Task: estimate the r2SCAN+rVV10 with the gap of HSE06, with independent particles result for Cd3BeS4 in Pmn21.
Answer: film's extinction coefficient k at 633 nm 0.00 and film's refractive index n at 633 nm 2.39

Task: estimate the r2SCAN+rVV10 with the gap of HSE06, with independent particles result for Cd3BeTe4 in P-43m.
Answer: film's extinction coefficient k at 633 nm 0.00 and film's refractive index n at 633 nm 2.96

Q: What does r2SCAN with the gap of HSE06, with independent particles give for wolframite InTaO4?
A: The film's extinction coefficient k at 633 nm is 0.00 and the film's refractive index n at 633 nm is 2.09.

Task: estimate the r2SCAN with the gap of HSE06, with independent particles result for BaCaTi2O6 in Amm2.
Answer: film's extinction coefficient k at 633 nm 0.00 and film's refractive index n at 633 nm 2.24

Q: What does r2SCAN with the gap of HSE06, with independent particles give for TiGeO4 in Cmmm?
A: The film's extinction coefficient k at 633 nm is 0.00 and the film's refractive index n at 633 nm is 2.25.

Task: estimate the r2SCAN+rVV10 with the gap of HSE06, with independent particles result for SrReN3 in Pbcm.
Answer: film's extinction coefficient k at 633 nm 0.00 and film's refractive index n at 633 nm 2.86

Task: estimate the r2SCAN with the gap of HSE06, with independent particles result for Rb2TiO3 in Cmce.
Answer: film's extinction coefficient k at 633 nm 0.00 and film's refractive index n at 633 nm 1.74

Task: estimate the r2SCAN+rVV10 with the gap of HSE06, with independent particles result for Ca2InTaO6 in P21/c.
Answer: film's extinction coefficient k at 633 nm 0.00 and film's refractive index n at 633 nm 2.02

Q: What does r2SCAN with the gap of HSE06, with independent particles give for SnS2 in Fdd2?
A: The film's extinction coefficient k at 633 nm is 0.00 and the film's refractive index n at 633 nm is 2.35.

Task: estimate the r2SCAN+rVV10 with the gap of HSE06, with independent particles result for Pb4La2O7 in P-1.
Answer: film's extinction coefficient k at 633 nm 0.00 and film's refractive index n at 633 nm 2.36

Q: What does r2SCAN with the gap of HSE06, with independent particles give for Sc2MoO6 in P321?
A: The film's extinction coefficient k at 633 nm is 0.00 and the film's refractive index n at 633 nm is 2.40.

Q: What does r2SCAN+rVV10 with the gap of HSE06, with independent particles give for Ag2CdGeTe4 in I-4?
A: The film's extinction coefficient k at 633 nm is 1.68 and the film's refractive index n at 633 nm is 2.97.